DFT results

DFT-r2SCAN gives the Sn_Si defect (6-fold site) in ZrNi6Si4 (zirconium nickel silicide) in P-6m2, no. 187 (1 in 12) a near-Fermi-level density of states (DOS, window half-width ≈ 0.4 eV) of 0.484 states/eV per atom.
DFT-r2SCAN gives intermetallic Au3CuIn in P21/c, no. 14 a near-Fermi-level density of states (DOS, window half-width ≈ 0.4 eV) of 0.268 states/eV per atom.
mBEEF predicts that Y2Pd4CuGa3 in P-4m2 has a near-Fermi-level density of states (DOS, window half-width ≈ 0.4 eV) of 0.497 states/eV per atom.
DFT-PBEsol gives the V_Al⁰ defect (next to 6 Al, 2 Ga and 4 Zn) in intermetallic Zn2Ga2Al3 in P-1, no. 2 (28-atom cell) a near-Fermi-level density of states (DOS, window half-width ≈ 0.4 eV) of 0.371 states/eV per atom.